At the PET-OMat-S (machine-learned potential) level, Sn4CuLiScHf [Pmm2, No. 25] shows a bulk elastic modulus of 72 GPa.

At the vdW-DF2 level, Mo3V [Fm-3m, No. 225] (at 5 GPa) shows a bulk elastic modulus of 235 GPa.